{"compound": "self-trapped holes (a peroxide at charge +2) in amorphous Ga-Zn oxide (Ga:Zn = 5:1)", "system": "charge +2, as a peroxide ion, with O bonded to Ga at 1.90 Å, Ga at 2.02 Å, and O bonded to Ga at 1.90 Å, Zn at 2.26 Å, Ga at 2.28 Å", "method": "r2SCAN meta-GGA", "remark": "a learned potential made the glass; the holes would rather be in the valence band", "O-O bond length [Å]": 1.465, "highest harmonic wavenumber of the defect's atoms, with the host held [cm-1]": 895, "mean Bader charge of that O [e]": -0.71}
{"compound": "O₂ as a molecular interstitial in an amorphous oxide with cation composition Ga:Zn = 2:1", "system": "charge -1, as a superoxide ion, with O bonded to Zn at 2.01 Å, Ga at 2.16 Å, and O bonded to no metal", "method": "r2SCAN meta-GGA", "remark": "a learned potential made the glass", "O-O bond length [Å]": 1.345, "highest harmonic wavenumber of the defect's atoms, with the host held [cm-1]": 1088, "mean Bader charge of that O [e]": -0.41}